First-principles data

HSE06 on r2SCAN+rVV10 geometries predicts that Pca2₁ ZrO2 (clamped to the polar phase's (001) plane at -3% biaxial strain, in its own lowest orientation) (remark: not checked against measurements) has a ΔE relative to the polar Pca2_1 film of -59.0 meV per formula unit.